First-principles data

At the ωB97X-D3(BJ) level, the transition state of the gas-phase abstraction Ru(dmpd)2 + CH3 → Ru(CH3C(CH2)CHC(CH2)CH2)(dmpd) + CH4 (doublet path; dmpd: 2,4-dimethylpentadienyl) shows an absolute value of the imaginary frequency of 1722 cm⁻¹, a sum of Hirshfeld charges on the atoms of the first reactant of 0.01 e and a sum of atomic spin populations over the first reactant of 0.47. According to ωB97X-D3(BJ), the transition state of the gas-phase protolysis CoCp2 + HI → CoCpI + CpH (doublet path, step 1 of 2) has an absolute value of the imaginary frequency of 886 cm⁻¹, a sum of Hirshfeld charges on the atoms of the first reactant of 0.37 e and a sum of atomic spin populations over the first reactant of 0.92. At the ωB97X-D3(BJ) level, the transition state of the gas-phase oxidative addition WCp2 + H2 → WH2Cp2 (on the triplet potential energy surface) shows an absolute value of the imaginary frequency of 330 cm⁻¹, a sum of Hirshfeld charges on the atoms of the first reactant of 0.00 e and a sum of atomic spin populations over the first reactant of 1.93. According to ωB97X-D3(BJ), the transition structure for RuH(CH<sub>3</sub>)(CO)<sub>3</sub> formation from Ru(CO)<sub>3</sub> and CH<sub>4</sub> by gas-phase oxidative addition (singlet reaction channel) has an absolute value of the imaginary frequency of 1018 cm⁻¹ and a sum of Hirshfeld charges on the atoms of the first reactant of 0.08 e. At the ωB97X-V level, the saddle point for the gas-phase MoOCl<sub>4</sub> + Zn(C<sub>2</sub>H<sub>5</sub>)<sub>2</sub> → MoO(C<sub>2</sub>H<sub>5</sub>)Cl<sub>3</sub> + Zn(C<sub>2</sub>H<sub>5</sub>)Cl ligand-exchange reaction (singlet reaction channel) shows an absolute value of the imaginary frequency of 67 cm⁻¹, a length of the additional Cl-Zn bond between the two reactants of 2.49 angstrom, a Mayer bond order of the extra chlorine–zinc bond connecting the two reactant fragments of 0.27 and a sum of Hirshfeld charges on the atoms of the first reactant of 0.02 e. According to ωB97X-D3(BJ), the transition state of the gas-phase ligand exchange Ir(EtCp)(chd) + Al(CH3)3 → Ir(CH3)(chd) + Al(EtCp)(CH3)2 (singlet path, step 1 of 2; chd: 1,3-cyclohexadiene) has an absolute value of the imaginary frequency of 140 cm⁻¹, a length of the additional Ir-Al bond between the two reactants of 2.91 angstrom, a Mayer bond order of the extra iridium–aluminum bond connecting the two reactant fragments of 0.14 and a sum of Hirshfeld charges on the atoms of the first reactant of 0.25 e. According to ωB97X-D3(BJ), the transition state of the gas-phase silylation Al(CH3CH(CH3)O)(CH3)2 + SiH4 → Al(CH3CH(CH3)O)(SiH3)(CH3) + CH4 (singlet reaction channel) has an absolute value of the imaginary frequency of 1422 cm⁻¹, a length of the additional Al-H bond between the two reactants of 1.67 angstrom, a Mayer bond order of the extra aluminum–hydrogen bond connecting the two reactant fragments of 0.29 and a sum of Hirshfeld charges on the atoms of the first reactant of 0.03 e. According to ωB97X-D3(BJ), the transition state of the gas-phase protolysis MoCp(CO)2(NO) + HI → MoI(CO)2(NO) + CpH (singlet reaction channel) has an absolute value of the imaginary frequency of 1026 cm⁻¹ and a sum of Hirshfeld charges on the atoms of the first reactant of 0.36 e. According to ωB97X-D3(BJ), the transition state of the gas-phase protolysis Rh(cod)Cp + N2H4 → Rh(NH2NH)(cod) + CpH (singlet path; cod: 1,5-cyclooctadiene) has an absolute value of the imaginary frequency of 639 cm⁻¹ and a sum of Hirshfeld charges on the atoms of the first reactant of 0.09 e. According to ωB97X-D3(BJ), the transition state of the gas-phase reaction HfCpCl3 + Si(NH2)4 → Hf(NH2)Cl3 + Si(NH2)3(cyclo[CHCHCHCHCH]) (singlet path, step 1 of 2; second reactant: a molecular model of an amino group; surface modeled: silicon nitride) (remark: another of the model's groups binds in the highest saddle, which may lie too low) has an absolute value of the imaginary frequency of 147 cm⁻¹, a length of the additional Hf-N bond between the two reactants of 2.34 angstrom, a Mayer bond order of the extra hafnium–nitrogen bond connecting the two reactant fragments of 0.48, a length of the additional C-Si bond between the two reactants of 2.57 angstrom, a Mayer bond order of the extra carbon–silicon bond connecting the two reactant fragments of 0.26 and a sum of Hirshfeld charges on the atoms of the first reactant of -0.22 e. According to ωB97X-D3(BJ), the transition state of the gas-phase oxidative addition Mo(CH2CHCH2)Cp(CO) + HCl → MoH(CH2CHCH2)CpCl(CO) (singlet reaction channel) has an absolute value of the imaginary frequency of 517 cm⁻¹ and a sum of Hirshfeld charges on the atoms of the first reactant of -0.15 e. According to ωB97X-D3(BJ), the saddle point for the gas-phase ScCl<sub>3</sub> + SiH<sub>2</sub>I<sub>2</sub> → ScCl<sub>2</sub>I + SiH<sub>2</sub>ClI ligand-exchange reaction (singlet reaction channel) has an absolute value of the imaginary frequency of 139 cm⁻¹ and a sum of Hirshfeld charges on the atoms of the first reactant of -0.10 e. According to ωB97X-D3(BJ), the transition state of the gas-phase ligand exchange Al(CH3CH(CH3)O)(CH3)2 + Si2H6 → AlH(CH3)2 + CH3CH(CH3)OSiH2SiH3 (singlet reaction channel) has an absolute value of the imaginary frequency of 128 cm⁻¹, a length of the additional Al-Si bond between the two reactants of 2.78 angstrom, a Mayer bond order of the extra aluminum–silicon bond connecting the two reactant fragments of 0.17 and a sum of Hirshfeld charges on the atoms of the first reactant of 0.09 e. According to ωB97X-D3(BJ), the transition state of the gas-phase ligand exchange AlCl3 + SiH2I2 → AlCl2I + SiH2ClI (singlet path) has an absolute value of the imaginary frequency of 127 cm⁻¹ and a sum of Hirshfeld charges on the atoms of the first reactant of -0.11 e. According to ωB97X-D3(BJ), the transition state for the gas-phase protolysis reaction RhH(CO)<sub>4</sub> + HI → RhI(CO)<sub>4</sub> + H<sub>2</sub> (singlet reaction channel) has an absolute value of the imaginary frequency of 424 cm⁻¹, a length of the additional Rh-H bond between the two reactants of 2.13 angstrom, a Mayer bond order of the extra rhodium–hydrogen bond connecting the two reactant fragments of 0.18 and a sum of Hirshfeld charges on the atoms of the first reactant of 0.50 e. At the ωB97X-D3(BJ) level, the transition state of the gas-phase abstraction Pt(CH3)2(cod) + CH3 → Pt(cyclo[CH2CH2CHCHCH2CHCHCH])(CH3)2 + CH4 (doublet path; cod: 1,5-cyclooctadiene) shows an absolute value of the imaginary frequency of 1578 cm⁻¹, a sum of Hirshfeld charges on the atoms of the first reactant of 0.01 e and a sum of atomic spin populations over the first reactant of 0.44. At the ωB97X-D3(BJ) level, the transition state of the gas-phase protolysis CoCp(CO)2 + N2H4 → Co(NH2NH)(CO)2 + CpH (singlet reaction channel) shows an absolute value of the imaginary frequency of 1391 cm⁻¹ and a sum of Hirshfeld charges on the atoms of the first reactant of -0.33 e. According to ωB97X-D3(BJ), the transition state for the gas-phase abstraction reaction Si(CH<sub>3</sub>)<sub>4</sub> + OH → Si(CH<sub>2</sub>)(CH<sub>3</sub>)<sub>3</sub> + H<sub>2</sub>O (on the doublet surface) has an absolute value of the imaginary frequency of 524 cm⁻¹, a sum of Hirshfeld charges on the atoms of the first reactant of 0.08 e and a sum of atomic spin populations over the first reactant of 0.34. At the ωB97X-D3(BJ) level, the transition state of the gas-phase abstraction Ru(EtCp)2 + OH → Ru(cyclo[C(CHCH3)CHCHCHCH])(EtCp) + H2O (doublet path) shows an absolute value of the imaginary frequency of 598 cm⁻¹, a sum of Hirshfeld charges on the atoms of the first reactant of 0.12 e and a sum of atomic spin populations over the first reactant of 0.32. At the ωB97X-D3(BJ) level, the saddle point for the gas-phase MoO<sub>2</sub>F<sub>2</sub> + HCHO → Mo(HCOO)(OH)F<sub>2</sub> addition (singlet PES, step 2/2) shows an absolute value of the imaginary frequency of 1686 cm⁻¹, a length of the additional Mo-C bond between the two reactants of 2.37 angstrom, a Mayer bond order of the extra molybdenum–carbon bond connecting the two reactant fragments of 0.20, a length of the additional Mo-O bond between the two reactants of 1.97 angstrom, a Mayer bond order of the extra molybdenum–oxygen bond connecting the two reactant fragments of 0.88 and a sum of Hirshfeld charges on the atoms of the first reactant of 0.00 e. At the ωB97X-D3(BJ) level, the transition state of the gas-phase oxidative addition PtCl2(CO)2 + SiH4 → PtH(SiH3)Cl2(CO)2 (singlet path) shows an absolute value of the imaginary frequency of 216 cm⁻¹ and a sum of Hirshfeld charges on the atoms of the first reactant of -0.03 e. According to ωB97X-D3(BJ), the transition state for gas-phase oxidative addition of SiH₂Cl₂ to PtCl₂(CO)₂ to give PtH(SiHCl₂)Cl₂(CO)₂ (singlet-state reaction) has an absolute value of the imaginary frequency of 167 cm⁻¹ and a sum of Hirshfeld charges on the atoms of the first reactant of 0.02 e. At the ωB97X-D3(BJ) level, the transition state for the gas-phase abstraction reaction TiI₄ + H → TiI₃ + HI (doublet-state reaction) shows an absolute value of the imaginary frequency of 173 cm⁻¹, a sum of Hirshfeld charges on the atoms of the first reactant of -0.03 e and a sum of atomic spin populations over the first reactant of 0.15. At the ωB97X-D3(BJ) level, the transition state of the gas-phase protolysis MoOCl4 + (CH3)2NNH2 → MoO(CH3N(CH3)NH)Cl3 + HCl (singlet reaction channel) shows an absolute value of the imaginary frequency of 989 cm⁻¹ and a sum of Hirshfeld charges on the atoms of the first reactant of -0.42 e. According to ωB97X-D3(BJ), TS(HfCl<sub>4</sub> + SiHCl<sub>3</sub> → Hf(SiCl<sub>3</sub>)Cl<sub>3</sub> + HCl, gas-phase silylation) (singlet reaction channel) has an absolute value of the imaginary frequency of 431 cm⁻¹, a length of the additional Hf-Cl bond between the two reactants of 2.73 angstrom, a Mayer bond order of the extra hafnium–chlorine bond connecting the two reactant fragments of 0.36 and a sum of Hirshfeld charges on the atoms of the first reactant of -0.07 e. According to ωB97X-D3(BJ), the transition state of the gas-phase ligand exchange Ir(CH2CHCHCH2)Cp + AlH3 → IrH(CH2CHCHCH2) + AlH2Cp (singlet PES, step 1/2) has an absolute value of the imaginary frequency of 336 cm⁻¹, a length of the additional Ir-Al bond between the two reactants of 2.83 angstrom, a Mayer bond order of the extra iridium–aluminum bond connecting the two reactant fragments of 0.28 and a sum of Hirshfeld charges on the atoms of the first reactant of 0.26 e. According to ωB97X-D3(BJ), the transition state of the gas-phase reaction RuO4 + SiH(OSiH3)3 → RuO2(OSi(OSiH3)3)(OH) (singlet path; second reactant: a molecular model of a hydride; surface modeled: silica) has an absolute value of the imaginary frequency of 641 cm⁻¹ and a sum of Hirshfeld charges on the atoms of the first reactant of -0.03 e. At the ωB97X-D3(BJ) level, the saddle point for the gas-phase Rh(CH<sub>2</sub>CHCH<sub>2</sub>)<sub>3</sub> + AlI<sub>3</sub> → Rh(CH<sub>2</sub>CHCH<sub>2</sub>)<sub>2</sub>I + Al(CH<sub>2</sub>CHCH<sub>2</sub>)I<sub>2</sub> ligand-exchange reaction (singlet PES, step 1/2) shows an absolute value of the imaginary frequency of 46 cm⁻¹ and a sum of Hirshfeld charges on the atoms of the first reactant of 0.42 e. According to ωB97X-D3(BJ), the transition state of the gas-phase ligand exchange Si(CH3)3(N(CH3)2) + SiH2Cl2 → SiCl(CH3)2(N(CH3)2) + SiH2ClCH3 (singlet reaction channel) has an absolute value of the imaginary frequency of 96 cm⁻¹ and a sum of Hirshfeld charges on the atoms of the first reactant of 0.56 e. At the ωB97X-D3(BJ) level, the transition state of the gas-phase abstraction WOCl4 + H → WOCl3 + HCl (doublet path) shows an absolute value of the imaginary frequency of 687 cm⁻¹, a sum of Hirshfeld charges on the atoms of the first reactant of -0.03 e and a sum of atomic spin populations over the first reactant of 0.28. At the ωB97X-D3(BJ) level, the transition state of the gas-phase oxidative addition RuCl2(CO)2 + NH3 → RuH(NH2)Cl2(CO)2 (singlet path) shows an absolute value of the imaginary frequency of 890 cm⁻¹ and a sum of Hirshfeld charges on the atoms of the first reactant of -0.06 e. According to ωB97X-D3(BJ), the transition state of the gas-phase silylation IrCp(CO)2 + SiH4 → Ir(SiH3)(CO)2 + CpH (singlet path, step 2 of 2) has an absolute value of the imaginary frequency of 790 cm⁻¹, a length of the additional Ir-H bond between the two reactants of 1.70 angstrom, a Mayer bond order of the extra iridium–hydrogen bond connecting the two reactant fragments of 0.48, a length of the additional C-Si bond between the two reactants of 2.90 angstrom, a Mayer bond order of the extra carbon–silicon bond connecting the two reactant fragments of 0.13 and a sum of Hirshfeld charges on the atoms of the first reactant of 0.07 e.